Formula, Space group, Case, Method, Result, observed
high-pressure orthorhombic WO₂, -, -, r²SCAN+U, D_calc 10.94 g cm⁻³, "WO2 (δ, P21/c): density 10.82 g/cm³ (theoretical (X-ray) density)"
Ti3Rh3Si2P, P-6, -, r²SCAN+rVV10, D_calc 7.11 g cm⁻³; cohesive energy of the solid 6.14 eV atom⁻¹; total density of states (TDOS) at EF 0.796 per eV per atom, -
K₂Cu₃S₂F, R-3m, -, r²SCAN+rVV10, D_calc 3.41 g cm⁻³; ΔE vs. competing phases 128 meV per atom; cohesive energy of the solid 3.71 eV atom⁻¹, -
Ta₄C₃SCl, P3m1, -, r2SCAN, D_calc 10.91 g cm⁻³; cohesive energy of the solid 7.44 eV atom⁻¹; total density of states (TDOS) at EF 0.233 per eV per atom, -
La2HfO2N2, Pbam, -, r2SCAN, D_calc 8.10 g cm⁻³; ΔE vs. competing phases 102 meV per atom; cohesive energy of the solid 6.82 eV atom⁻¹, -
NiO2, R-3m, -, r²SCAN+U, D_calc 4.89 g cm⁻³; ΔE vs. competing phases 144 meV per atom, -
ordered Mg₀.₅Cd₀.₅Se₀.₂₅S₀.₇₅, R3m, -, r2SCAN, D_calc 3.75 g cm⁻³; ΔE vs. competing phases 33 meV per atom; cohesive energy of the solid 3.32 eV atom⁻¹, -
MnNiSn intermetallic, Cmcm, -, r2SCAN, D_calc 8.38 g cm⁻³; ΔE vs. competing phases 23 meV per atom; cohesive energy of the solid 3.89 eV atom⁻¹; total density of states (TDOS) at EF 0.27 per eV per atom, -
Zr₄O₅N₂, Fmm2, -, r2SCAN, D_calc 5.88 g cm⁻³; ΔE vs. competing phases 47 meV per atom; cohesive energy of the solid 7.32 eV atom⁻¹, -
Rb₇Hf₂Re₃O₁₂(BO₃)₄, P-1, NSP calculation, r2SCAN, D_calc 4.45 g cm⁻³; cohesive energy of the solid 5.78 eV atom⁻¹, -
Li2CrTi9N12, Cmmm, -, r2SCAN, D_calc 4.96 g cm⁻³; ΔE vs. competing phases 20 meV per atom; cohesive energy of the solid 6.14 eV atom⁻¹; total density of states (TDOS) at EF 0.24 per eV per atom, -
NbGe₂ (niobium germanide), Pnma, -, r2SCAN, D_calc 7.75 g cm⁻³; ΔE vs. competing phases 77 meV per atom; cohesive energy of the solid 4.98 eV atom⁻¹; total density of states (TDOS) at EF 0.51 per eV per atom, "NbGe2 (CrSi2 type, P6222): density 8.2 g/cm³ (x-ray density)"